DFT results

α-quartz SiO2(0001) with 9.7 geminal silanols per nm², etch step (*O)2SiF(OH) + H2O(g) → (*O)SiF(OH)2 + *OH (H2O breaking the Si-O back bond), 1.44 nm² cell
functional: HSE06-D3(BJ)//r2SCAN+rVV10
remark: not checked against measurements
adsorption energy before reaction (negative if bound): -0.52 eV
reaction energy (from the separated reactants to the product): 0.01 eV
reaction energy (from the separated reactants to the product, at the best site found): -0.08 eV

reaction of surface-bound MoO₂(NH)Br₂ with one hydrogen adatom that leaves MoO₂(NH)Br and HBr adsorbed on the Mo/N-terminated (001) face of beta-phase Mo₂N
functional: RPBE//rev-vdW-DF2
remark: this method puts whole depositions too far uphill; the program warned about an electronic state
reaction energy (each species adsorbed separately): 0.91 eV

amorphous In-Ga-Zn-O (In:Ga:Zn = 1:1:2), Zn atom (bonded to 4 O; 3.95 Å from the defect) at an O vacancy (charge 0; the missing O was bonded to 1 In and 2 Ga; nearest metals Ga at 1.5 Å, Ga at 1.6 Å, In at 2.3 Å, Zn at 3.1 Å and Ga at 3.4 Å)
functional: HSE06 on r2SCAN geometries
remark: such values missed their lab check; a learned potential made the glass
quadrupole coupling C_Q of ⁶⁷Zn: -27.1 MHz

tetragonal ZrNi₄P₂ (zirconium nickel phosphide) [P4₂/mnm], r2SCAN-relaxed structure
functional: PBEsol + Boltzmann transport with a constant mean free path
remark: the same calculation in r2SCAN missed its lab check
apparent carrier density from the size of the mean Hall coefficient at 295 K: 13.3 ×10²² cm⁻³
Hall mobility at 295 K per nm of mean free path: 0.388 cm²/(V s)

a-GaZnO (Ga:Zn = 1:5), Zn atom (bonded to 4 O; 3.52 Å from the defect) at an O vacancy holding one H (charge +1; as H on metal; the missing O was bonded to 4 Zn; nearest metals Zn at 1.8 Å, Zn at 1.9 Å, Zn at 1.9 Å, Zn at 2.7 Å and Ga at 3.8 Å)
functional: r2SCAN meta-GGA
remark: such values missed their lab check; a learned potential made the glass
quadrupole coupling C_Q of ⁶⁷Zn: 31.4 MHz
field-gradient asymmetry η: 0.56

amorphous InGaZnO₄ (a-InGaZnO₄), Ga atom (bonded to 5 O; 3.30 Å from the defect) at interstitial H (charge -1; as H on metal; nearest metals Zn at 1.7 Å, In at 1.9 Å, Zn at 2.7 Å, In at 2.9 Å and Ga at 3.3 Å)
functional: HSE06 on r2SCAN geometries
remark: such values missed their lab check; a learned potential made the glass; usually not the lowest form at this charge; includes a lasting rearrangement of the glass
quadrupole coupling C_Q of ⁷¹Ga: 13.4 MHz

bare Ru(0001), reaction [C3H8N]* + Hf(NMe2)4 → NMe2* + [C3H8N]Hf(NMe2)3* (Hf(NMe2)4 = tetrakis(dimethylamido)hafnium) at a full inhibitor layer of trimethylamine (bound by NMe3 → C3H8N* + ½ H2; 3.2 per nm²), 1.57 nm² cell, gas at 10 Pa
functional: transition-state theory on r2SCAN+rVV10
remark: not checked against measurements; from a constrained structure, not a true saddle; the product can fall back, so it assumes a further step that takes 1 s; the true top may be higher; with estimated vibrations
log10 of the net rate per site in s⁻¹, ignoring competing reactions (150 °C): -25.8
log10 of the net rate per site in s⁻¹, ignoring competing reactions (250 °C): -24.7
log10 of the net rate per site in s⁻¹, ignoring competing reactions (350 °C): -24.0

a-InGaO (In:Ga = 3:1), O atom (bonded to 1 In and 2 Ga at 1.87 to 2.10 Å), defect-free quenched configuration #2
functional: LAK on r2SCAN geometries
remark: such values missed their lab check; a learned potential made the glass
quadrupole coupling C_Q of ¹⁷O: 5.55 MHz